HSE06 on r2SCAN geometries run on low-density amorphous InGaZnO4 (5.24 g/cm³), Ga atom (bonded to 4 O; 2.46 Å from the defect) at interstitial H (charge -1; as a hydroxyl; nearest metals Ga at 2.5 Å, Zn at 2.5 Å, In at 2.7 Å, Zn at 3.0 Å and In at 3.1 Å) (remark: such values missed their lab check; a learned potential made the glass; it may ionize in a larger cell; metals trap two of the electrons, and in HSE06 such forms are almost never as stable as charge +1; includes a lasting rearrangement of the glass) finished: gallium-71 quadrupolar coupling C_Q = -13.3 MHz